## AlNb₂ScTe₆ (Imm2, #44)
r2SCAN+rVV10 results
formation energy from the elements: -0.74 eV per atom

## FeHfRh₂ (I4/mmm, #139)
r²SCAN results
magnetic moment per atom: 0.99 Bohr magnetons per atom

## As₃Ir₄ (Pnma, #62), (011) slab
r²SCAN results
E_vac − EF: 5.06 eV

## CdI₂O (C2/c, #15)
r2SCAN+rVV10 results
cell volume per atom: 30.2 A^3/atom

## P₂Ru₂S (P2₁/c, #14)
r2SCAN+rVV10 results
formation energy from the elements: -0.65 eV per atom

## Fe₃Ge₃Ti₂V (Pnma, #62)
r²SCAN results
remark: the magnetic order is undecided
magnetic moment per atom: 0.00 Bohr magnetons per atom

## CdCeH₇Sc (P4/nmm, #129)
r2SCAN+rVV10 results
remark: the magnetic order is undecided
maximum local magnetic moment: 0.80 Bohr magnetons
saturation magnetisation μ_0M_s: 0.00 T
magnitude of the spin polarization at the Fermi level: 0.00 %
min(E_non-FM) − EFM: -1 meV per magnetic atom

## pyr-F₃Fe
r2SCAN+U results
maximum local magnetic moment: 4.10 Bohr magnetons
saturation magnetisation μ_0M_s: 0.00 T
min(E_non-FM) − EFM: -84 meV per magnetic atom
lab value: ordered moment = 3.32 μB (pyrochlore, for Fe, neutron diffraction); F3Fe (R-3c): saturation magnetisation = 0.004 T (300 K, weak net moment of antiferromagnet)

## Ge₄SSe₃ (P1̄, #2), (001) slab
r2SCAN+rVV10 results
E_surf: 0.25 J/m²

## AlLiMn₂ (F4̄3m, #216)
r²SCAN results
formation energy from the elements: -0.17 eV per atom

## Th14Hf7TiO44 (P1), (50-1) surface
r²SCAN results
E_surf: 1.35 J/m²

## BiIn₂Na (P4/mmm, #123)
r²SCAN results
calculated density: 7.10 g/cm³
decomposition energy (negative if stable): 68 meV atom⁻¹
cohesive energy: 2.21 eV per atom
N(EF): 0.44 per eV per atom